Calculated properties

Crystal & Symmetry & System & Method & Result \\
\hline
ScRuRh2B & P4/mmm & neutral interstitial H atom (H_i), 30-atom supercell, referenced to the pure elements & r2SCAN & formation energy -0.5 eV \\
CaCu2Al3 & P6/mmm & - & PET-OMAD-S (machine-learned potential) & volume 17 Å³/atom \\